Task: estimate the DFT (PBEsol) result for rhombohedral KLuTe$_2$ in R$\bar{3}$m.
Answer: lowest Γ-point phonon frequency excluding acoustic modes (imaginary reported as negative) 87.08 1/cm, relative permittivity ε$_r$ (electronic contribution, averaged over directions) 7.037, long-wavelength index of refraction (isotropic average) 2.653 and n$_e$ − n$_o$ -0.502

Q: What does rVV10 give for triclinic C$_{14}$H$_{14}$N$_4$O$_6$ in P$\bar{1}$ (under 1.5 GPa pressure)?
A: The lowest Γ-point phonon frequency excluding acoustic modes (imaginary reported as negative) is 46.80 1/cm.

Q: What does DFT (r2SCAN) give for tetragonal Pd$_7$Cu in I4/mmm?
A: The lowest Γ-point phonon frequency excluding acoustic modes (imaginary reported as negative) is 97.87 1/cm.

Q: What does PET-OMat-S (machine-learned potential) give for Lu2GaSi2 in Immm?
A: The lowest Γ-point phonon frequency excluding acoustic modes (imaginary reported as negative) is 93.60 1/cm.

Q: What does PET-MAD-S 1.6+D3(BJ) (machine-learned potential) give for Cs2Na3Br5 in C2/m?
A: The lowest Γ-point phonon frequency excluding acoustic modes (imaginary reported as negative) is 42.74 1/cm.

Task: estimate the rev-vdW-DF2 result for cinnabar-type HgSe in P3221 (at 0.5 GPa).
Answer: lowest Γ-point phonon frequency excluding acoustic modes (imaginary reported as negative) 29.80 1/cm

Task: estimate the PET-OMat-S (machine-learned potential) result for rhombohedral Cd$_2$Zn$_5$S$_5$Se$_2$ in R3m.
Answer: lowest Γ-point phonon frequency excluding acoustic modes (imaginary reported as negative) 27.24 1/cm

Q: What does MACE-MPA-0 (machine-learned potential) give for rhombohedral RuBi$_2$AlO$_6$ in R$\bar{3}$?
A: The lowest Γ-point phonon frequency excluding acoustic modes (imaginary reported as negative) is 87.33 1/cm.

Task: estimate the DFT (r2SCAN) result for tetragonal WCo$_4$Ga$_3$ in P4/mmm.
Answer: lowest Γ-point phonon frequency excluding acoustic modes (imaginary reported as negative) 86.85 1/cm

Q: What does SevenNet-0 (machine-learned potential) give for PbSnMgSe3 in P21/m?
A: The lowest Γ-point phonon frequency excluding acoustic modes (imaginary reported as negative) is 23.70 1/cm.

Task: estimate the MACE-MPA-0 (machine-learned potential) result for cubic YMgAl$_4$ in F$\bar{4}$3m.
Answer: lowest Γ-point phonon frequency excluding acoustic modes (imaginary reported as negative) 138.2 1/cm

Task: estimate the hybrid DFT (HSE06) result for rhombohedral SrTiH$_4$ in R$\bar{3}$m (under 2 GPa pressure).
Answer: lowest Γ-point phonon frequency excluding acoustic modes (imaginary reported as negative) 132.7 1/cm

Task: estimate the AM05 result for rhombohedral CsIF$_6$ (cesium hexafluoroiodate(V)) in R$\bar{3}$m.
Answer: lowest Γ-point phonon frequency excluding acoustic modes (imaginary reported as negative) -42.06 1/cm

Q: What does MACE-MPA-0 (machine-learned potential) give for orthorhombic Mn$_5$Ni$_7$ in Cmmm?
A: The lowest Γ-point phonon frequency excluding acoustic modes (imaginary reported as negative) is 90.86 1/cm.

Q: What does MACE-MPA-0 (machine-learned potential) give for trigonal ZrGe$_2$O$_6$ in P$\bar{3}$1m?
A: The lowest Γ-point phonon frequency excluding acoustic modes (imaginary reported as negative) is 160.2 1/cm.

Q: What does PET-OMat-S (machine-learned potential) give for tetragonal Mn$_2$Co$_5$Pt in P4mm?
A: The lowest Γ-point phonon frequency excluding acoustic modes (imaginary reported as negative) is 71.74 1/cm.

Task: estimate the PET-OMat-S (machine-learned potential) result for TaFeN4 in P21212.
Answer: lowest Γ-point phonon frequency excluding acoustic modes (imaginary reported as negative) -182.5 1/cm

Q: What does DFT (PBEsol) give for orthorhombic MnAg$_5$ in Cmmm?
A: The lowest Γ-point phonon frequency excluding acoustic modes (imaginary reported as negative) is 99.93 1/cm.

Task: estimate the DFT (PBEsol) result for tetragonal Mg$_2$Zn$_3$S$_4$Se in I$\bar{4}$m2.
Answer: lowest Γ-point phonon frequency excluding acoustic modes (imaginary reported as negative) 34.78 1/cm, relative permittivity ε$_r$ (electronic contribution, averaged over directions) 5.371, long-wavelength index of refraction (isotropic average) 2.317 and n$_e$ − n$_o$ -0.038

Q: What does DFT (PBEsol) give for orthorhombic W$_2$Ru$_5$Ni in Amm2?
A: The lowest Γ-point phonon frequency excluding acoustic modes (imaginary reported as negative) is 104.4 1/cm.

Q: What does DFT (r2SCAN) give for tetragonal YOF in P4/nmm (on the lattice of PuOF)?
A: The lowest Γ-point phonon frequency excluding acoustic modes (imaginary reported as negative) is -41.23 1/cm.

Q: What does SevenNet-l3i5 (machine-learned potential) give for rhombohedral Y$_5$O in R$\bar{3}$m?
A: The lowest Γ-point phonon frequency excluding acoustic modes (imaginary reported as negative) is -250.4 1/cm.

Task: estimate the PET-MAD-S 1.6 (machine-learned potential) result for tetragonal Ba$_7$As$_3$N$_2$ in I4/mmm.
Answer: lowest Γ-point phonon frequency excluding acoustic modes (imaginary reported as negative) -129.3 1/cm

Q: What does hybrid DFT (HSE06) give for tetragonal SrMnZnAs in P4/nmm (remark: doubtful)?
A: The lowest Γ-point phonon frequency excluding acoustic modes (imaginary reported as negative) is 32.97 1/cm.

Task: estimate the DFT (PBEsol) result for tetragonal Hf$_2$ZrTiO$_8$ in P$\bar{4}$2m (+1% (001) biaxial strain).
Answer: lowest Γ-point phonon frequency excluding acoustic modes (imaginary reported as negative) 101.8 1/cm, relative permittivity ε$_r$ (electronic contribution, averaged over directions) 5.643, long-wavelength index of refraction (isotropic average) 2.376 and n$_e$ − n$_o$ 0.001

Task: estimate the rVV10 result for rhombohedral C$_4$H$_6$N$_4$O$_4$ in R$\bar{3}$ (under 6 GPa pressure).
Answer: lowest Γ-point phonon frequency excluding acoustic modes (imaginary reported as negative) 58.93 1/cm

Task: estimate the DFT (PBEsol) result for rhombohedral ordered In$_{0.5}$Al$_{0.5}$Se in R$\bar{3}$m.
Answer: lowest Γ-point phonon frequency excluding acoustic modes (imaginary reported as negative) 37.65 1/cm

Task: estimate the PET-OMat-S (machine-learned potential) result for Ba2AuCuAs2 in P-6m2.
Answer: lowest Γ-point phonon frequency excluding acoustic modes (imaginary reported as negative) 56.68 1/cm

Task: estimate the HSE06+D3(BJ) result for triclinic C$_2$H$_6$N$_{10}$S$_2$ in P$\bar{1}$.
Answer: lowest Γ-point phonon frequency excluding acoustic modes (imaginary reported as negative) 91.50 1/cm

Q: What does PET-OMAD-S (machine-learned potential) give for tetragonal Ca$_4$Ag$_4$Bi$_3$Sb in I4mm?
A: The lowest Γ-point phonon frequency excluding acoustic modes (imaginary reported as negative) is 22.66 1/cm.

Q: What does MACE-MPA-0 (machine-learned potential) give for cubic TaIr$_2$ in Fd$\bar{3}$m?
A: The lowest Γ-point phonon frequency excluding acoustic modes (imaginary reported as negative) is -100.3 1/cm.

Q: What does PET-OMat-S (machine-learned potential) give for rhombohedral Zr$_2$NiGa$_3$ in R$\bar{3}$m?
A: The lowest Γ-point phonon frequency excluding acoustic modes (imaginary reported as negative) is 91.10 1/cm.